rev-vdW-DF2 run on CCHC(O)CCHC adsorbed on the Mo(110) surface (remark: this method missed its lab check) finished: formation energy E_f with respect to gaseous CH4, H2O and H2 = 5.20 eV
PBEsol ΔSCF on r²SCAN+rVV10 geometries run on bare monoclinic HfO2(-111), surface Hf atom (bonded to 6 O; 1.4 Å below the surface's top heavy atom; one of 9 alike) (remark: its lab check passed, but had no case like this; less sure for a transition metal in a compound) finished: ΔE_B(Hf 4f7/2) relative to the substrate line = 0.11 eV
r2SCAN meta-GGA run on F_O defect in a-In-Zn-O (In/Zn = 1/1), +1 charge state, F as fluoride coordinated to three Zn atoms at 1.94, 2.11 and 2.11 Å (remark: a learned potential made the glass) finished: highest harmonic frequency from a partial Hessian of the defect atoms only = 422 cm-1, Bader charge on that F atom = -0.80 e
DD-PBE0 on HSE06 geometries run on diamond cubic Si (space group Fd-3m), Ge on Si's site next to interstitial C, charge -1, spin 1/2, about Cs symmetry, nucleus: Si with 1 C at 1.80 Å and 3 Si at 2.32 to 2.44 Å, 2.72 Å from the atom with the most spin (remark: the isotropic part lacks core polarization) finished: A_iso(²⁹Si) = -46.2 MHz, ²⁹Si anisotropic hyperfine parameter b (with A∥ = a + 2b) = -0.60 MHz
transition-state theory on r²SCAN+rVV10 run on a-SiO2 slab with 4.1 surface OH per nm², reaction C2H2N3* + H* → triazole at a full inhibitor layer of 1,2,4-triazole (bound by triazole + OH* → C2H2N3* + H2O; 3.4 per nm²), surface cell area 1.45 nm² (remark: this method missed its lab check on layers' densities and losses; a lower path may exist; one patch of a glass that a learned potential made; the adsorbed product is no minimum; the loss may only thin the layer; the products lie above the transition state; the slab has a lower form) finished: log10 of net reaction events per site per second at 150 °C, disregarding competing reactions = -5.5, log10 of net reaction events per site per second at 250 °C, disregarding competing reactions = -1.1, log10 of net reaction events per site per second at 350 °C, disregarding competing reactions = 1.9, log10 of net reaction events per site per second at 450 °C, disregarding competing reactions = 4.0
PBE0-D3(BJ) on r²SCAN+rVV10 geometries run on vitreous Zn2SiO4, reaction Si-O + HF → Si-F + H-O of one molecule with one Si-O bond, at a representative 1.65 Å Si–O bond, with the attacked Si coordinated by 4 O, and the leaving O by 1 Si and 2 Zn at 117° and 134° to that bond (remark: a learned potential made the glass) finished: computed electronic gap of the cell at k = 0 before the gas molecule enters = 4.85 eV, computed Γ-point band gap of the supercell in the pre-reaction complex = 4.88 eV, computed Γ-point band gap of the product supercell = 4.83 eV
r²SCAN+rVV10 run on Y-doped polar orthorhombic ZrO2 (Pca2₁) with Y on 6.25% of cation sites and charge-compensating vacancies on 1.56% of O sites, (111) film, in-plane biaxial strain +1%, a single quasi-random Zr30Y2O63 configuration finished: crystal density = 5.877 g cm⁻³, effective polar phonon frequency ω_eff = 286 cm-1
scalar-relativistic r²SCAN run on an isolated pair of neutral Ru and Te atoms, lowest electronic state found, positive if the Te end is positive finished: net electric dipole at a pair distance of 0.35 Å = -2.98 D, net electric dipole at a pair distance of 0.4 Å = -3.10 D, net electric dipole at a pair distance of 0.45 Å = -3.10 D, net electric dipole at a pair distance of 0.5 Å = -4.06 D, net electric dipole at a pair distance of 0.6 Å = -0.03 D, net electric dipole at a pair distance of 0.7 Å = 1.42 D
DFT-LDA run on Ruddlesden-Popper phase Sr3Ti2O7 with 1 Ca substituted for Sr in a cell of 2 formula units, stress-free, space group P1, the ideal Ruddlesden-Popper cell's axes a ≤ b, single domain at 0 K and fixed strain (remark: the same calculation in r2SCAN+rVV10 missed its lab check; the cell is polar, so this may be a frozen ferroelectric's response) finished: mean zero-frequency dielectric permittivity ε(0) = 75.4, static dielectric constant along a = 112, static relative permittivity along the b axis = 85.8, c-axis static κ = 28.5
r2SCAN meta-GGA run on Al-doped polar orthorhombic HfO2 (Pca2₁) with Al on 6.25% of cation sites and charge-compensating vacancies on 1.56% of O sites, (111) film, in-plane biaxial strain +1%, a single quasi-random Hf30Al2O63 configuration (remark: not checked against measurements) finished: one third of the trace of the static dielectric tensor at fixed strain = 24.0, out-of-plane static relative permittivity of the film, strain-clamped = 24.8, mean electronic dielectric constant = 4.60, static dielectric constant along the long a axis at fixed strain = 19.6, ε_b at fixed strain (static) = 25.8, static dielectric constant along the polar c axis at fixed strain = 26.6
r²SCAN+rVV10 run on bare, unpassivated (110) InP, surface In atom (bonded to 3 P, and to O of the adsorbate; 0.5 Å below the adsorbate-free surface's top heavy atom) beside intact adsorbed EtOH, at a coverage of 0.68/nm² finished: shortest In–P bond length = 2.53 Å, largest bond length d(In–P) = 2.54 Å, bond length between surface In and adsorbate O = 2.31 Å
PBEsol (partly with r²SCAN force constants) + T-matrix and Boltzmann transport run on GaAs, point defect H_i, net charge +1 per defect, number density 1 x 10^20/cm^3, scattering by free charge carriers excluded (remark: the same calculation in r2SCAN missed its lab check on dopants that give free carriers; the defect's scattering is probably a little low; from a small supercell, whose images affect the defect strongly; rough, as an atom is too loosely held to be harmonic) finished: lattice thermal conductivity κ_L at 300 K for a boundary mean free path of 20 nm = 5.11 W/(m K), lattice thermal conductivity κ_L at 300 K for a boundary mean free path of 100 nm = 9.50 W/(m K), lattice thermal conductivity κ_L at 300 K for a boundary mean free path of 1000 nm = 14.8 W/(m K)
a collision-limit estimate on CCSD(T)//PBE0-D3(BJ) run on gas-phase reaction SeCl(NEt2) → SeCl + NEt2 (remark: not checked against measurements) finished: maximum possible log10 k∞ at 200 °C, k∞ in s⁻¹ = -6.9, maximum possible log10 k∞ at 300 °C, k∞ in s⁻¹ = -2.4, maximum possible log10 k∞ at 400 °C, k∞ in s⁻¹ = 0.8
r²SCAN+rVV10 run on hydroxyl-covered α-Al2O3(0001) surface bearing 15.3 bridging OH groups nm⁻², reaction O-H* + MgCp2 → O-Mg(C5H5)* + CpH (first ligand exchange), 1.37 nm² supercell (remark: this method missed its lab check on barriers; a higher saddle may lie on the way) finished: barrier height referenced to the adsorbed state = 0.79 eV, TS energy vs. separated reactants = -0.33 eV, ΔE‡_rev (referenced to an intermediate) = 0.93 eV, overall energy barrier including desorption (largest rise from any state to a later one) = 0.98 eV
rev-vdW-DF2 run on V2P (space group Pnma, #62) (remark: not checked against measurements) finished: heat of formation (from solid V and black phosphorus) = -0.80 eV/atom
RPBE + harmonic transition-state theory on rescaled r²SCAN geometries and vibrations run on TiAl3 (space group I4/mmm, #139), nitrogen hopping between interstitial positions, in the (001) plane, along the fastest direction, NH3 and H2 at 1 bar each, hypothetical dilute solid solution with no compound phases (remark: not checked against measurements; beyond the dilute limit, so only a formal value) finished: log₁₀[Φ/(atoms m⁻¹ s⁻¹)] at 100 °C = 4.6, log₁₀[Φ/(atoms m⁻¹ s⁻¹)] at 400 °C = 13.1, log₁₀[Φ/(atoms m⁻¹ s⁻¹)] at 800 °C = 17.3